* ordered PtGeTe₀.₅Se₀.₅ in P2₁: HSE12 theoretical minimum direct band gap 1.183 eV